Calculated properties

At the r²SCAN+rVV10 level, a Sb atom (bonded to 3 Cu of the surface) of reacted SbCl3 (split into Sb (on Cu) and 3 × Cl (on Cu)) on bare Cu(111) slab (surface coverage 1.14 nm⁻²) (remark: other products may be lower) shows a shortest Sb–Cu bond length to the surface of 2.50 Å, a maximum bond length r_max(Sb–Cu_surf) of 2.51 Å and a height relative to the topmost heavy atom of the surface before adsorption of 2.0 Å.